Computed values

When a neutral Zn-on-Zr antisite in ZrCoZnIn (F-43m) (32-atom cell, from the pure elements) is calculated with r²SCAN+rVV10, the formation energy is 1.31 eV.
When the (110) surface of MgZrCo2 (Fm-3m) (6.5 Å film) is calculated with EAM (force field), the surface energy is 1.47 J/m2.
When Mg2C3 (Pnnm, orthorhombic) is calculated with PET-OMat-S (machine-learned potential), the volume is 12.9 Å³/atom.
We ran DFT (r2SCAN) on a neutral Zr-on-Au antisite (Zr(Au)) in ZrAuIn (P63/mmc, hexagonal) (36-atom cell, from the pure elements) and found that its formation energy is 1.68 eV.
When the (110) surface of AgSbTe2 (Fd-3m) (6.0 Å film) is calculated with hybrid DFT (HSE06), the calculated band gap is 0.78 eV. As measured, bulk AgSbTe2 (Fm-3m) has a band gap of 0.01 eV (very narrow gap, indirect).
When Hf5Zn (Cmmm, orthorhombic) is calculated with DFT (PBEsol), the volume is 20.1 Å³/atom.
When the CsCaI3 (10-10) surface (R-3c, rhombohedral) (7.5 Å film) is calculated with PET-OMat-S (machine-learned potential), the surface energy is 0.14 J/m2.
We ran MS0 on Cu3Au-type PuPd3 (remark: doubtful: it includes the strain energy of another functional's geometry) and found that its formation energy is -0.08 eV/atom.
We ran DFT (PBEsol) on ScCo4Zn (F-43m, cubic) and found that its density of states within about 0.4 eV of the Fermi level is 1.157 states/eV per atom, its spin polarisation near the Fermi level is -54.73 % and its largest spin moment on one atom is 1.202 μB.
When CdHgC4N4Se4 (P1, triclinic) is calculated with DSH, the calculated widest gap near the Fermi level is 4.512 eV and the calculated gap between filled and empty levels is 4.512 eV.
We ran optB88-vdW on Cs substituting for K (Cs(K)) in K2SiP2 (Ibam, orthorhombic) (1 in 12) and found that its calculated widest gap near the Fermi level is 1.218 eV and its calculated gap between filled and empty levels is 1.218 eV.
When the HgZn4STe4 (11-20) surface (R3m, rhombohedral) (4.3 Å film) is calculated with DFT (r2SCAN), the calculated band gap is 2.45 eV.
When the V5Ge (010) surface (Cmmm, orthorhombic) (18.4 Å film) is calculated with DFT (PBEsol), the work function is 5.01 eV.
We ran PET-OMat-S (machine-learned potential) on a neutral missing Mo atom (v(Mo)) in Mo4Cr (I4/m, tetragonal) (25-atom cell, Mo-rich) and found that its formation energy is 2.87 eV.
When Ga2GeSe (I-42d, tetragonal) is calculated with DFT (PBEsol) (remark: doubtful), the hole mass (harmonic mean over directions) is 0.063 m_e.
When a neutral O interstitial (O(i)) in SrZn3Ga (I4mm, tetragonal) (25-atom cell, from the pure elements) is calculated with MACE-MPA-0 (machine-learned potential), the formation energy is -3.14 eV.